[DFT-PBEsol] InGaAs2 (Cmmm): R at 589 nm = 72.45 %, index of refraction n for 589 nm light = 3.132, imaginary part of the refractive index at 589 nm = 5.330, index of refraction n for 193 nm light = 0.504, imaginary part of the refractive index at 193 nm = 2.371
[DFT-PBEsol] hexagonal CoTiGe (P-62m): R at 589 nm = 55.89 %, index of refraction n for 589 nm light = 3.547, index of refraction n for 193 nm light = 1.810, imaginary part of the refractive index at 193 nm = 1.966